DFT results

compound, system, functional, remark, "energy of solution of silicon from α-cristobalite, releasing monoclinic HfO2 [eV per Si]"
"slab model of the orthorhombic Pca21 HfO2 (001) surface (free-standing, 6 cation layers)", "1×2 slab, polar direction c, coverage of 2 OH⁻ (positive face) and 2 H⁺ (negative face) per 52 Å² cell, 1 substitutional Si per cell on the Hf sublattice in the positive face's first cation plane", PBEsol on r2SCAN+rVV10 geometries, not checked against measurements, -0.016